Simulation summary

According to r2SCAN, Ti solute at the (20-21)[1-210] STGB in hcp Ru (substitutional solute on the Ru site, 1.39 atoms nm⁻²) has a minimum Ti-Ru distance of 2.69 angstrom, a net Bader charge of the Ti solute atom of 1.47 e and a GB expansion along the plane normal, referenced to the clean GB of 0.02 angstrom.